1. clean (0001) facet of Ru, reaction Ru(EtCp)2 → C14H17Ru* + H* (by C-H scission; Ru(EtCp)2 = bis(ethylcyclopentadienyl)ruthenium) at a full inhibitor layer of FC6H4NH2 (bound by FC6H4NH2 → C6H5NF* + ½ H2; 2.5 per nm²), less one molecule per cell,, A = 1.57 nm², P = 10 Pa: transition-state theory on r2SCAN+rVV10 (remark: not checked against measurements; assumes that the H is carried off; with estimated vibrations) log10 of the net rate per site in s⁻¹ at 150 °C, ignoring competing reactions 4.2, log10 of the net rate per site in s⁻¹ at 250 °C, ignoring competing reactions 4.1, log10 of the net rate per site in s⁻¹ at 350 °C, ignoring competing reactions 3.9